DFT results

Task: estimate the r2SCAN with the coupling to phonons result for rhombohedral Sr4CaAl9 [R-3m].
Answer: r2SCAN Sommerfeld coefficient 18.30 mJ/(mol K²)

Task: estimate the r2SCAN with the coupling to phonons result for monoclinic Ti5O [C2/c].
Answer: r2SCAN Sommerfeld coefficient 13.21 mJ/(mol K²)

Q: What does r2SCAN with the coupling to phonons give for monoclinic Sr3Cu4Sb4 [C2/m]?
A: The r2SCAN Sommerfeld coefficient is 3.87 mJ/(mol K²).

Q: What does r2SCAN with the coupling to phonons give for monoclinic Sc6As5S [C2/m]?
A: The r2SCAN Sommerfeld coefficient is 5.87 mJ/(mol K²).

Q: What does r2SCAN with the coupling to phonons give for monoclinic Sc8As4S3 [C2/m]?
A: The r2SCAN Sommerfeld coefficient is 22.64 mJ/(mol K²).

Q: What does r2SCAN with the coupling to phonons give for BaZn [Pnma]?
A: The r2SCAN Sommerfeld coefficient is 7.25 mJ/(mol K²).

Q: What does r2SCAN with the coupling to phonons give for orthorhombic Sc4Ga3Sn [Imm2]?
A: The r2SCAN Sommerfeld coefficient is 17.06 mJ/(mol K²).

Q: What does r2SCAN with the coupling to phonons give for rhombohedral Pr3Pt4 [R-3]?
A: The r2SCAN Sommerfeld coefficient is 10.76 mJ/(mol K²).

Q: What does r2SCAN with the coupling to phonons give for cubic MoZn7 [Fm-3m]?
A: The r2SCAN Sommerfeld coefficient is 6.55 mJ/(mol K²).

Q: What does r2SCAN with the coupling to phonons give for tetragonal ThSbTe [P4/nmm]?
A: The r2SCAN Sommerfeld coefficient is 4.28 mJ/(mol K²).

Q: What does r2SCAN with the coupling to phonons give for rhombohedral Zr5In2C3 [R-3m]?
A: The r2SCAN Sommerfeld coefficient is 7.12 mJ/(mol K²).

Task: estimate the r2SCAN with the coupling to phonons result for hexagonal BaIn5 [P6/mmm].
Answer: r2SCAN Sommerfeld coefficient 16.05 mJ/(mol K²)

Task: estimate the r2SCAN with the coupling to phonons result for orthorhombic Sm3Ir3Zn [Cmcm].
Answer: r2SCAN Sommerfeld coefficient 19.46 mJ/(mol K²)

Task: estimate the r2SCAN with the coupling to phonons result for hafnium lead carbide MAX phase.
Answer: r2SCAN Sommerfeld coefficient 4.90 mJ/(mol K²)

Task: estimate the r2SCAN with the coupling to phonons result for Hf3Nb2B6 [Cmmm].
Answer: r2SCAN Sommerfeld coefficient 9.76 mJ/(mol K²)

Task: estimate the r2SCAN with the coupling to phonons result for La3Ni4Ge4 [Immm].
Answer: r2SCAN Sommerfeld coefficient 30.64 mJ/(mol K²)